Calculated properties

formula & space group & functional & result \\
\hline
SrLaNi₂As₂ & P3̄m1 & r²SCAN & interband contribution to ε$_2$ at 0.5 eV 33; interband contribution to ε$_2$ at 0.75 eV 25; interband contribution to ε$_2$ at 1 eV 15; interband contribution to ε$_2$ at 1.25 eV 9.6; interband contribution to ε$_2$ at 1.5 eV 9.3; interband contribution to ε$_2$ at 2 eV 13 \\
orthorhombic La$_2$AgGa$_3$ & Fmmm & r²SCAN & interband contribution to ε$_2$ at 3 eV 8.6; interband contribution to ε$_2$ at 5 eV 9.0 \\
Sc2NiRh3 & R-3m & r²SCAN & interband contribution to ε$_2$ at 3 eV 12; interband contribution to ε$_2$ at 5 eV 9.0 \\
tetragonal Sr$_2$MgOsO$_6$ & I4/m & r²SCAN & interband contribution to ε$_2$ at 0.5 eV 2.2; interband contribution to ε$_2$ at 0.75 eV 0.42; interband contribution to ε$_2$ at 1 eV 0.07; interband contribution to ε$_2$ at 1.25 eV 0.00; interband contribution to ε$_2$ at 1.5 eV 0.00; interband contribution to ε$_2$ at 2 eV 0.09 \\
tetragonal BaPd$_4$In$_6$ & I$\bar{4}$2m & r²SCAN & interband contribution to ε$_2$ at 0.5 eV 39; interband contribution to ε$_2$ at 0.75 eV 26; interband contribution to ε$_2$ at 1 eV 22; interband contribution to ε$_2$ at 1.25 eV 37; interband contribution to ε$_2$ at 1.5 eV 28; interband contribution to ε$_2$ at 2 eV 28 \\
tetragonal TaNb$_5$W$_2$ & I4/mmm & r²SCAN & interband contribution to ε$_2$ at 0.5 eV 35; interband contribution to ε$_2$ at 0.75 eV 29; interband contribution to ε$_2$ at 1 eV 15; interband contribution to ε$_2$ at 1.25 eV 14; interband contribution to ε$_2$ at 1.5 eV 17; interband contribution to ε$_2$ at 2 eV 21 \\
tetragonal FePd$_5$Zn$_4$ & P4/mmm & r²SCAN & interband contribution to ε$_2$ at 0.5 eV 53; interband contribution to ε$_2$ at 0.75 eV 53; interband contribution to ε$_2$ at 1 eV 29; interband contribution to ε$_2$ at 1.25 eV 19; interband contribution to ε$_2$ at 1.5 eV 15; interband contribution to ε$_2$ at 2 eV 12 \\
rhombohedral Sc$_4$C$_2$Bi & R$\bar{3}$m & r²SCAN & interband contribution to ε$_2$ at 0.5 eV 38; interband contribution to ε$_2$ at 0.75 eV 32; interband contribution to ε$_2$ at 1 eV 22; interband contribution to ε$_2$ at 1.25 eV 17; interband contribution to ε$_2$ at 1.5 eV 10; interband contribution to ε$_2$ at 2 eV 13 \\
orthorhombic BaCu$_3$Al$_2$ & Cmcm & r²SCAN & interband contribution to ε$_2$ at 3 eV 12; interband contribution to ε$_2$ at 5 eV 5.3 \\
La2CuSe & Cmcm & r2SCAN+rVV10 & interband contribution to ε$_2$ at 0.5 eV 78; interband contribution to ε$_2$ at 0.75 eV 44; interband contribution to ε$_2$ at 1 eV 26; interband contribution to ε$_2$ at 1.25 eV 17; interband contribution to ε$_2$ at 1.5 eV 10; interband contribution to ε$_2$ at 2 eV 5.5 \\
Co4PdPt4 & I4/mmm & r²SCAN & interband contribution to ε$_2$ at 0.5 eV 128; interband contribution to ε$_2$ at 0.75 eV 92; interband contribution to ε$_2$ at 1 eV 64; interband contribution to ε$_2$ at 1.25 eV 52; interband contribution to ε$_2$ at 1.5 eV 36; interband contribution to ε$_2$ at 2 eV 25 \\
tetragonal Ca$_4$La$_2$Bi$_3$O$_2$ & I4/mmm & r2SCAN+rVV10 & interband contribution to ε$_2$ at 0.5 eV 2.8; interband contribution to ε$_2$ at 0.75 eV 0.80; interband contribution to ε$_2$ at 1 eV 0.84; interband contribution to ε$_2$ at 1.25 eV 0.52; interband contribution to ε$_2$ at 1.5 eV 1.1; interband contribution to ε$_2$ at 2 eV 3.3 \\